r²SCAN+rVV10 gives tetragonal Fr5PdO2Se [P4/mmm] a 4d orbital population per Pd atom (occupied states) of 8.9, a band center ε_4d − EF of occupied Pd states of -2.47 eV, a 2p orbital population per O atom (occupied states) of 5.2, a band center ε_2p − EF of occupied O states of -2.89 eV, a 4p orbital population per Se atom (occupied states) of 5.3 and a band center ε_4p − EF of occupied Se states of -1.58 eV.
r²SCAN+rVV10 gives tetragonal Ba4AgZn [P4/mmm] a spectral reflectance R(λ) at 450 nm of 44 %, a spectral reflectance R(λ) at 550 nm of 47 %, a spectral reflectance R(λ) at 633 nm of 53 % and a spectral reflectance R(λ) at 650 nm of 55 %.
DFT-r2SCAN gives orthorhombic AgZn6Ga [Amm2] a 4d orbital population per Ag atom (occupied states) of 9.8, a band center ε_4d − EF of occupied Ag states of -5.71 eV, a 3d orbital population per Zn atom (occupied states) of 10, a band center ε_3d − EF of occupied Zn states of -7.90 eV, a 4s orbital population per Ga atom (occupied states) of 1.7 and a band center ε_4s − EF of occupied Ga states of -6.60 eV.
DFT-r2SCAN predicts that monoclinic Ni2InSe2S [Cc] has a C46 of -11.7 GPa.